{"compound": "monoclinic Zr3Ir6Fe2Co", "space_group": "#12", "method": "DFT (PBEsol)", "total magnetic moment per atom [μ_B/atom]": 0.32}
{"compound": "Y4Co4InGa", "space_group": "C2/m", "method": "HSE06 hybrid DFT", "remark": "doubtful: it relaxed to a cell whose proportions differ from the given one's by over 8%", "total magnetic moment per atom [μ_B/atom]": 0.57}
{"compound": "tetragonal Fe4Ir", "space_group": "#87", "method": "optB86b-vdW", "total magnetic moment per atom [μ_B/atom]": 2.16}
{"compound": "MnPtCl6", "space_group": "R-3", "method": "DFT-LDA", "total magnetic moment per atom [μ_B/atom]": 0.00}